Calculated properties

tetragonal Cd₄MgS₃Te₂(100) surface (space group I4̄m2), 8.6 Å thick layer by AM05 (remark: doubtful: it includes the strain energy of another functional's geometry) => surface formation energy 0.31 J/m^2
TiCo2Se3 (space group P21/m), sheet, 2 layers by r²SCAN+rVV10 => theoretical electronic band gap 0.00 eV
tetragonal NiPd₃ (space group I4/mmm), Mn_{Ni} center, 1-in-8 replacement by PET-OMat-S (machine-learned potential) => substitutional energy -1.01 eV
orthorhombic TiSi₄C₅ (space group Imm2), N_{C} center (next to 4 Si), 1-in-25 replacement by hybrid DFT (HSE06) => theoretical largest eigenvalue gap in the neighborhood of the Fermi level 2.014 eV, theoretical occupied-unoccupied gap 0.000 eV